Calculated properties

## Ge(111) with a monolayer of H (one on each outermost Ge atom), etch step Cl2(g) → Cl (on a further Ge) + Cl (on a further Ge), with the surface's Ge-Ge and Ge-Ge parted, and Ge-H formed (the first reaction of Cl2 near the Ge-Ge back bond of (*Ge)2GeCl2; once the site has reacted with 1 HCl), lateral cell size: 1.25 nm²
r2SCAN+rVV10 results
TS bond distance of the Cl–Cl bond cleaved in the reaction: 2.55 angstrom

## bare monoclinic HfO2(-111), etch step Cl2(g) → Cl (on 1 Hf and 1 O) + Cl (on 1 Hf), with the surface's Hf-O parted (Cl2 breaking its Cl-Cl bond), 1.31 nm² cell
r2SCAN+rVV10 results
remark: the saddle covers only a later part of the step
Cl-Cl distance at the transition state, a bond that the reaction breaks: 2.74 angstrom
minimum possible magnitude of the TS imaginary frequency: 85 cm^-1